DFT results

formula & space group & functional & cell volume per atom [A^3/atom] \\
\hline
Nb2Al intermetallic & P42/mnm & r2SCAN & 17.1 \\